## dolomite-type CaSn(BO$_{3}$)$_{2}$
r2SCAN+U results
energy of formation: -2.7 eV/atom